Compound	System	Functional	Remark	Energy change on moving Lu from the film's middle to the site, negative if favorable [eV per Lu]
substrate-free Hf₀.₅Zr₀.₅O₂ film 6 cation layers thick, cut parallel to the (-111) plane of the monoclinic P21/c crystal	Hf/Zr alternate-plane ordering, clean, 2 Lu-for-Hf substitution and 1 V_O per 44 Å² surface unit cell, dopants in the subsurface cation plane (second from the surface)	r²SCAN on r²SCAN+rVV10 geometries	the same calculation in r2SCAN+rVV10 missed its lab check; includes a move of the O vacancy to the surface	-0.495